DyZr2N3 (space group P-3m1, #164) by DFT-r2SCAN => net magnetic moment 0.78 μB/atom
ordered In0.2Sc0.2Ga0.2Al0.4N (space group Cm, #8) by SG4 (remark: doubtful: it includes the strain energy of another functional's geometry) => energy of mixing from InGa2Al2N5 and InSc2Al2N5 in the Imm2 structure 13.32 meV/atom
Ti5NbC3 (space group P31m, #157) by GFN1-xTB (tight binding) (remark: without LO-TO splitting) => highest zone-center phonon frequency 562 cm-1
Cs3CdH5 (space group I4/mcm, #140) by r²SCAN+D4 => lowest optical phonon at the zone centre (negative if imaginary) 29.74 cm⁻¹, mean electronic relative permittivity 3.130, long-wavelength refractive index (mean over directions) 1.769, birefringence (extraordinary less ordinary index) 0.026
NaAgF6 (space group R-3), -1% uniaxial strain along [1-100] by DFT (LDA) => energy relative to the unstrained cell 0.096 meV/atom, uniaxial stress, positive in tension -0.228 GPa
Rb2TiBr4I2 (space group C2/m, #12) by AM05 => volume 37.9 Å³/atom
Ba6ZrSe8 (space group Fm-3m, #225) by vdW-DF3-opt1 => formation energy -1.95 eV/atom
BeCdSn2P4 (space group I-4, #82) by TASK => mean electron effective mass 0.27 m_e
AgPbCl3 (space group Pm, #6) by HSE06+BSE => binding energy of the lowest direct exciton 0.788 eV, energy of the lowest bright exciton 3.492 eV, refractive index at 589 nm with excitons 2.088
SrCu2SiS4 (space group I-42m), +3.6% biaxial strain in the (001) plane, other dimensions held by DFT-HSE06 => lowest optical phonon at the zone centre (negative if imaginary) 26.67 cm⁻¹
Ti2Ge (space group Fmmm, #69) by DFT-r2SCAN => density of states within about 0.4 eV of the Fermi level 0.932 states/eV per atom, highest zone-centre vibration of the computed cell 354.0 cm⁻¹
BaZnGe (space group P-6m2) by PET-OMat-S (machine-learned potential) => bulk modulus 38 GPa